DFT results

LuScMn4C4 (F222) / HSE12s (remark: doubtful: the cell and its end members may not have kept one structure) / E$_{mix}$ (ref. ScMn$_{2}$C$_{2}$ and LuMn$_{2}$C$_{2}$, both Fddd) 3.389 meV atom⁻¹